DFT results

With r²SCAN, we obtain for As on Si's site next to a vacancy of Si in 4H-SiC (space group P63mc) (remark: As_Si–v_Si can rearrange into a lower defect) a (-/2-) double acceptor level above the valence band of 1.96 eV and a (2-/3-) triple acceptor level above the valence band of 2.39 eV.
With r²SCAN, we obtain for a (001) slab of potassium samarium fluoride KSmF₄ (space group Pnma, #62) (K-terminated, with F beneath, from the bulk band edges) (remark: 4f levels left out) an IP of 7.00 eV.